Simulation summary

ZnInGaO4 (IGZO) [R3m], Zr on the Zn site (Zr_{Zn}), ordered model, charge +2, no free-carrier scattering, 1e20 defects/cm³, 300 K, relaxation-time approximation | HSE06 (partly with r²SCAN force constants) + T-matrix and Boltzmann transport (remark: the same calculation in r2SCAN missed its lab check on dopants that give free carriers; the defect's scattering is probably a little low; the real, disordered material conducts heat much less well) | phonon frequency at 50% cumulative lattice thermal conductivity: 1.7 THz | MFP at the 50% point of the phonon thermal conductivity accumulation function: 220 nm